Computed values

cubic W (space group Pm-3n), one boron atom captured by a single vacancy, lowest-energy W site, B coordinated by 8 W by r²SCAN (remark: rough, from a coarse k-mesh) -> Ω_rel -5.2 Å³
c-In2O3, defect pair of a substitutional Zn impurity at the In site and an In monovacancy (Zn_In–V_In), energetically preferred configuration in each charge state by r²SCAN (remark: not checked against measurements) -> relaxation volume (charge state -1, electron reservoir at the VBM) -2.6 Å³, defect relaxation volume in charge state -1 at E_F = E_CBM -8.0 Å³
sapphire (Al2O3), defect pair of a substitutional C impurity at the Al site and a substitutional Cl impurity at the O site (C_Al–Cl_O), energetically preferred configuration in each charge state by HSE06 (remark: not checked against measurements) -> relaxation volume (charge state +1, electron reservoir at the VBM) 10.6 Å³, defect relaxation volume in charge state +1 at E_F = E_CBM 18.8 Å³
4H-CSi (space group P63mc), defect pair of a Si-on-C antisite defect and the F interstitial (Si_C–F_i), energetically preferred configuration in each charge state by DD-r2SCAN (remark: not checked against measurements) -> relaxation volume (charge state -1, electron reservoir at the VBM) 23.9 Å³, defect relaxation volume in charge state -1 at E_F = E_CBM 23.5 Å³, ∂E^f/∂ε_biax, (001) plane, tensile ε > 0, q = -1, E_F = VBM -583 meV/%, dE_f/dε for uniaxial stress ∥ [100] (ε > 0 in tension, q = -1, E_F = E_VBM, min. over orientations) -240 meV/%, max ∂E_form/∂ε for [100] uniaxial stress, tension positive, maximum taken over orientations, charge state q = -1, ε_F = VBM -217 meV/%
zinc-blende SZn (space group F-43m), defect pair of a substitutional Al impurity at the Zn site and the H interstitial (Al_Zn–H_i), energetically preferred configuration in each charge state by r²SCAN (remark: not checked against measurements) -> Ω_rel at q = 0 1.8 Å³, strain derivative of the formation energy in charge state 0 under tensile biaxial strain in the (001) plane -7 meV/%, lowest slope of formation energy vs. tensile strain among defect orientations, uniaxial stress along [110], charge 0 -15 meV/%, strain sensitivity of the defect formation energy under [110] uniaxial tensile stress, signed maximum over orientations (q = 0) 8 meV/%
monoclinic HfO2 (space group P21/c), defect pair of a substitutional Mg impurity at the Hf site and a substitutional Sc impurity at the Hf site (Mg_Hf–Sc_Hf), energetically preferred configuration in each charge state by HSE06 (remark: not checked against measurements) -> Ω_rel at q = 0 0.7 Å³